r2SCAN+rVV10 gives one Na atom on a free-standing graphene membrane with a H-terminated nanopore made by removing one six-membered ring, with 6 rim atoms bearing one H each (TS for passing through the sheet) (remark: the spin state depends on the k-mesh) a Hirshfeld moment of Na of 0.00 μB and a net spin moment of 0 μB.